First-principles data

formula  space group  case  functional  remark  total spin magnetic moment of the cell [μB]  maximum local spin moment [μB]
CdHg2SeTe2  I-4m2  Sb substituting for Te, 1 in 10  HISS  doubtful  0.250  0.052
Rb4CuSi2O7  P-1  neutral Rb self-interstitial (Rb_i), 28-atom cell  HLE16  -  0.984  0.416